Computed values

When rhombohedral As2BaNa4 (R-3m) is calculated with r2SCAN, the hole conductivity effective mass (directional harmonic mean) is 0.697 m₀.
When rhombohedral F6ReZn (R-3) is calculated with PBEsol (remark: doubtful), the hole conductivity effective mass (directional harmonic mean) is 5.420 m₀.
We ran PBEsol on orthorhombic BaHf2PbS8Sr2 (Amm2) (remark: doubtful) and found that its hole conductivity effective mass (directional harmonic mean) is 0.894 m₀.
We ran r2SCAN on cubic F6FeY (Fm-3m) (remark: doubtful) and found that its hole conductivity effective mass (directional harmonic mean) is 1.371 m₀.
We ran HSEsol on monoclinic CuGaS3Zn (Cm) and found that its hole conductivity effective mass (directional harmonic mean) is 0.477 m₀, its shear modulus (VRH average) is 37.18 GPa, its Hill Young's modulus EH is 97.30 GPa, its highest Gamma-point phonon wavenumber of the calculated cell is 396.6 cm⁻¹, its Poisson's ratio (Hill) is 0.309 and its speed of sound (longitudinal, polycrystalline) is 5.545 km s⁻¹.
When a 2D form of triclinic ordered SnS1.5Se0.5 (P-1) (2-layer stack) is calculated with HSE06+D3 (remark: doubtful), the hole conductivity effective mass (directional harmonic mean) is 0.465 m₀.
We ran r2SCAN on cubic Ca4FH7 (P-43m) and found that its hole conductivity effective mass (directional harmonic mean) is 0.404 m₀, its 50th-percentile optical transition energy is 7.146 eV and its E_mix (ref. CaF2 and CaH2, both Fm-3m) is 0.017 meV atom⁻¹.
When La6SeSO6 (R3) is calculated with r2SCAN, the hole conductivity effective mass (directional harmonic mean) is 2.408 m₀ and the E_mix (ref. La3SO3 and La3SeO3, both R-3) is 2.583 meV atom⁻¹.
When MgBeZn2Te4 (P3m1) is calculated with r2SCAN, the hole conductivity effective mass (directional harmonic mean) is 0.364 m₀.
We ran PBEsol on tetragonal Al2InNP2 (I-4m2) and found that its hole conductivity effective mass (directional harmonic mean) is 0.184 m₀, its shear modulus (VRH average) is 43.86 GPa, its Hill Young's modulus EH is 114.5 GPa, its elastic stiffness c11 is 176.7 GPa and its elastic stiffness c12 is 69.06 GPa.
When tetragonal La3Li4O8Sb (I4mm) is calculated with PBEsol, the hole conductivity effective mass (directional harmonic mean) is 0.192 m₀.
We ran r2SCAN+D3(BJ) on a 2D form of trigonal AgInP2Se6 (P-31c) (1 layer thick) and found that its hole conductivity effective mass (directional harmonic mean) is 0.589 m₀.